Simulation summary

We ran r2SCAN+U on monoclinic BaCuFeF7 (Cc, #9) and found that its ω_max is 593 1/cm, its highest zone-centre LO frequency is 593 1/cm, its average phonon frequency ⟨ω⟩ is 254 1/cm, its ΘD from the first moment of the phonon DOS is 487 K, its widest phononic band gap is 0 1/cm and its energy of zero-point lattice vibrations is 47.2 meV atom⁻¹. We ran HSE06 with spin–orbit coupling on electrons as charge carriers in triclinic BiAlBr6 (P-1, #2) and found that its peak relaxation-time-normalized power factor at room temperature is 6.7 ×10¹⁰ W/(m K² s), its peak relaxation-time-normalized power factor at 600 K is 8.5 ×10¹⁰ W/(m K² s) and its peak relaxation-time-normalized power factor at 900 K is 7.4 ×10¹⁰ W/(m K² s). When holes in AgMgVO4 (Pnma) is calculated with HSE06 with spin–orbit coupling, the S (600 K, doping 1e+18 cm⁻³) is 821 μV/K, the S (600 K, doping 1e+19 cm⁻³) is 623 μV/K, the S (600 K, doping 1e+20 cm⁻³) is 424 μV/K and the S (600 K, doping 1e+21 cm⁻³) is 227 μV/K. When orthorhombic CrAsO4 (chromium arsenate) (Imma, #74) is calculated with r2SCAN+U and HSE06, the clamped-ion dielectric permittivity ε(∞) is 3.41, the ionic contribution to the dielectric constant is 3.63, the refraction index is 1.85, the birefringence is 0.099, the reflectivity below the band gap is 0.089 and the electronic polarizability αe is 8.16 Å³ per formula unit. We ran r2SCAN on trigonal Ba3Zr2TiO9 (P-3m1, #164) and found that its ω_max is 793 1/cm, its highest zone-centre LO frequency is 786 1/cm, its average phonon frequency ⟨ω⟩ is 290 1/cm, its ΘD from the first moment of the phonon DOS is 557 K, its widest phononic band gap is 151 1/cm and its energy of zero-point lattice vibrations is 54.0 meV atom⁻¹. When monoclinic CaCO3 (calcium carbonate) (P21, #4) is calculated with r2SCAN (remark: has imaginary modes), the frequency of the most unstable phonon mode is -49 1/cm, the ω_max is 1578 1/cm and the highest zone-centre LO frequency is 1578 1/cm. We ran r2SCAN on Al7C3N3 (P63mc) and found that its Δa/a (%) per 1% ΔV/V is 0.34 and its linear strain along c (%) per 1% increase in volume is 0.33. We ran HSE06 on monoclinic AgGeTeO6 (C2/c, #15) and found that its clamped-ion dielectric permittivity ε(∞) is 4.91, its refraction index is 2.22, its birefringence is 0.228, its reflectivity below the band gap is 0.143 and its electronic polarizability αe is 14.5 Å³ per formula unit. We ran r2SCAN+U on monoclinic SrFe2(SeO3)4 (P2/m, #10) (remark: without LO-TO splitting) and found that its highest Γ-point phonon frequency is 879 1/cm. When tetragonal SrSe3 (P-421m, #113) is calculated with r2SCAN+rVV10 (remark: without LO-TO splitting), the highest Γ-point phonon frequency is 251 1/cm. When p-type transport in orthorhombic Cd4TeSe3 (Pmm2, #25) is calculated with HSE06 with spin–orbit coupling, the S (300 K, doping 1e+18 cm⁻³) is 443 μV/K, the S (300 K, doping 1e+19 cm⁻³) is 257 μV/K, the S (300 K, doping 1e+20 cm⁻³) is 117 μV/K and the S (300 K, doping 1e+21 cm⁻³) is 26 μV/K. When electrons as charge carriers in monoclinic RhSiTe (P21/c, #14) is calculated with r2SCAN with spin–orbit coupling (remark: The undoped crystal's own electrons and holes change the coefficient by 10 μV/K or more up to 10¹⁸ per cm³ at 600 K and up to 10¹⁹ at 900 K, and the second set's often at heavier doping and lower temperature too. Those values, of which some even have their sign reversed, hang on the gap, and on giving electrons and holes the same relaxation time. r2SCAN usually makes a gap too narrow. HSE06 gives these bands a gap of 0.95 eV), the maximum power factor per unit relaxation time (PF/τ) for Seebeck magnitudes ≥ 100 μV/K at room temperature is 16 ×10¹⁰ W/(m K² s).